DFT results

compound & space group & method & bulk elastic modulus [GPa] \\
\hline
W$_7$N & Amm2, orthorhombic & r²SCAN & 333 \\
V$_2$Ru$_4$CuGe & P4/mmm, tetragonal & r²SCAN & 266 \\
pyrochlore Dy$_2$V$_2$O$_7$ & - & r²SCAN+U & 216 \\
LiY$_3$O$_3$N & Pm$\bar{3}$m, cubic & r²SCAN & 157 \\
Sc$_7$InSn$_4$Se$_{16}$ & R3m, rhombohedral & r²SCAN+rVV10 & 39 \\
Ni$_2$BeSi$_2$ & P$\bar{3}$m1, trigonal & r²SCAN & 187 \\
ScZrTc3Ru & P63mc & r²SCAN & 215 \\
Pt$_4$Ge$_3$Sb$_2$Te$_3$ & R3, rhombohedral & r²SCAN+rVV10 & 125 \\
Cr$_{12}$O$_{17}$S & C2, monoclinic & r²SCAN+U & 218 \\
RbGaS2 & C2/c & r²SCAN & 32 \\
LiGa$_2$AsTe$_2$ & Cmc2$_1$, orthorhombic & r²SCAN+rVV10 & 41 \\
V$_3$Cr$_3$Al$_2$ & Ia$\bar{3}$d, cubic & r²SCAN & 100 \\
NaCaBi & F$\bar{4}$3m, cubic & r²SCAN & 27 \\
Sc3SiC3 & P63mc & r²SCAN & 143 \\
ScZr$_2$N$_3$ & P$\bar{3}$m1, trigonal & GGA-PBEsol & 250 \\
LiAl$_4$O$_5$(OH)$_3$ & Cm, monoclinic & r²SCAN & 137 \\
K$_3$C$_4$S & P$\bar{3}$m1, trigonal & r²SCAN+rVV10 & 37 \\
La$_4$Sc$_3$AlO$_{12}$ & P2$_1$/c, monoclinic & r²SCAN & 171 \\
Bi$_6$WO$_{12}$ & R$\bar{3}$, rhombohedral & r²SCAN & 67 \\
HfTi3N4 & Pm-3m & r²SCAN & 288 \\
PbCd$_2$TiO$_6$ & R3, rhombohedral & r²SCAN & 145 \\
W6Fe7 & R-3m & r²SCAN & 218 \\
HgZn$_3$Sb$_8$ & P2$_1$, monoclinic & r²SCAN+rVV10 & 46 \\
Zr$_6$N$_5$ & C2/m, monoclinic & r²SCAN & 231 \\